Ti2MnPt2CuAl2 [P-4m2] was studied in r²SCAN, where its formation energy equals -0.74 eV per atom.
Ca6Sc2O (calcium scandium oxide) [Fm-3m, cubic] was studied in r2SCAN+D3(BJ)-ATM, where its formation energy equals -0.45 eV per atom.
Within GGA-PBEsol, the Mo-Rh-Co compound Mo3Rh4Co [Cmm2, orthorhombic] is found to have a formation energy of -0.05 eV per atom.
Ta3CaN (tantalum calcium nitride) [Cmcm, orthorhombic] was studied in MACE-MPA-0 (machine-learned potential), where its formation energy equals -0.04 eV per atom.
Within GGA-PBEsol, BeAg2SiS4 [C2] (C2 order) is found to have a formation energy of -0.48 eV per atom.
Within GGA-PBEsol, Mg2ZnGeO4 [C2/m, monoclinic] is found to have a formation energy of -1.88 eV per atom.
Within PET-OMat-S (machine-learned potential), URuSb2 (uranium ruthenium antimonide) [P4/nmm, tetragonal] is found to have a formation energy of -0.30 eV per atom.
Within GGA-PBEsol, ordered Zr0.5Ti0.5SiSe [P4mm, tetragonal] is found to have a formation energy of -1.06 eV per atom.
NbWS5 (niobium tungsten sulfide) [P2_1/m, monoclinic] was studied in rev-vdW-DF2, where its formation energy equals -0.92 eV per atom.
Mg2AuAlTe4 (magnesium gold aluminum telluride) [I-42m, tetragonal] was studied in GGA-PBEsol, where its formation energy equals -0.52 eV per atom.
zinc indium selenide [R3m, rhombohedral] was studied in r2SCAN+D3(BJ), where its formation energy equals -0.67 eV per atom.
bismuth dioxide [C2/c, monoclinic] was studied in SevenNet-l3i5 (machine-learned potential), where its formation energy equals -0.99 eV per atom.
Within RPA@r2SCAN, TiTa3B4 (titanium tantalum boride) [Pmm2, orthorhombic] is found to have a formation energy of -0.88 eV per atom.
Nb9Fe2Co2Si (niobium iron cobalt silicide) [I4/mcm, tetragonal] was studied in GGA-PBE, where its formation energy equals -0.20 eV per atom.
LaErCu2Si2 (lanthanum erbium copper silicide) [P-3m1, trigonal] was studied in r²SCAN, where its formation energy equals -0.71 eV per atom.
ordered In0.25Ga0.5Al0.25Sb [I-4, tetragonal] was studied in MACE-MPA-0 (machine-learned potential), where its formation energy equals -0.15 eV per atom.
lutetium dodecaboride [Fm-3m, cubic] was studied in PBEsol+SOC, where its formation energy equals -0.25 eV per atom.
ZnCu2Al2Te6 (zinc copper aluminum telluride) [P1, triclinic] was studied in PET-OMat-S (machine-learned potential), where its formation energy equals -0.28 eV per atom.
Within PET-OMat-S (machine-learned potential), CrCoFe6Pt2Ni6 [Cm, monoclinic] is found to have a formation energy of -0.04 eV per atom.
Ga7P2Bi2Sb3 [R3m] was studied in r²SCAN, where its formation energy equals -0.17 eV per atom.
Within N12, Ti3VC2N2 [R-3m] is found to have a formation energy of -1.16 eV per atom.
SnCd2STe2 [C2/m, monoclinic] was studied in HSE (remark: doubtful: it includes the strain energy of another functional's geometry), where its formation energy equals -0.37 eV per atom.
Within GGA-PBEsol, Sr3Ca3Zn2 [Pmma] is found to have a formation energy of -0.08 eV per atom.
Within r2SCAN+D3(BJ), MgGeN2 [R-3m] is found to have a formation energy of -0.57 eV per atom.